Computed values

At the PBEsol level, tetragonal ordered PtIn0.75Al0.25 (I4/mmm, tetragonal) shows a ΔEf of -0.50 eV atom⁻¹.
According to r²SCAN+rVV10, Ru4CuNi (P3m1) has a ΔEf of 0.17 eV atom⁻¹.